Calculated properties

We ran LAK on r2SCAN geometries on an O atom (bonded to 2 Ga and 1 Zn; 3.21 Å from the defect) at an O vacancy holding two H (charge 0; as two H on metals; the missing O was bonded to 2 Ga and 2 Zn; nearest metals Ga at 2.2 Å, Ga at 2.4 Å, Zn at 2.5 Å, Zn at 2.6 Å and Ga at 3.6 Å) in amorphous Ga-Zn oxide (Ga:Zn = 2:1) (remark: such values missed their lab check; a learned potential made the glass) and found that its ¹⁷O quadrupole coupling C_Q (eQV_zz/h) is 4.90 MHz. We ran r2SCAN with semicore states on an O atom (bonded to 2 In and 1 Ga at 1.85 to 2.18 Å) in amorphous indium gallium oxide with an atomic In:Ga ratio of 1:2 (non-defective cell, melt-quench realization 7) (remark: such values missed their lab check; a learned potential made the glass) and found that its ¹⁷O quadrupole coupling C_Q (eQV_zz/h) is -2.77 MHz. When an O atom (bonded to 3 Ga; 3.83 Å from the defect) at interstitial H (charge -1; as a hydroxyl; nearest metals Ga at 2.6 Å, In at 2.7 Å, Ga at 2.8 Å, Ga at 3.1 Å and Ga at 3.2 Å) in amorphous indium gallium oxide with an atomic In:Ga ratio of 1:5 is calculated with HSE06 on r2SCAN geometries (remark: such values missed their lab check; a learned potential made the glass; metals trap two of the electrons, and in HSE06 such forms are almost never as stable as charge +1; includes a lasting rearrangement of the glass), the ¹⁷O quadrupole coupling C_Q (eQV_zz/h) is 5.69 MHz. When an O atom (bonded to 4 In; 2.81 Å from the defect) at interstitial H (charge +1; as a hydroxyl; nearest metals In at 2.5 Å, In at 2.6 Å, Ga at 2.6 Å, In at 3.0 Å and In at 3.3 Å) in amorphous indium gallium oxide with an atomic In:Ga ratio of 2:1 is calculated with r2SCAN meta-GGA (remark: such values missed their lab check; a learned potential made the glass), the ¹⁷O quadrupole coupling C_Q (eQV_zz/h) is 2.31 MHz and the η_Q is 0.81.